Simulation summary

CdGePAs in Cc was studied in PBEsol, where its volume equals 24 Å³/atom.